Computed values

According to DFT-PBE, monoclinic Sn2Si4CGe5 in Cm (at 6 GPa) has a volume of 20.5 Å³/atom.

At the MACE-MPA-0 (machine-learned potential) level, trigonal Zn4S3O in P3m1 (-2% equibiaxial strain in (0001)) shows an energy relative to the unstrained cell of 6.872 meV/atom and a mean in-plane stress, positive in tension of -3.125 GPa.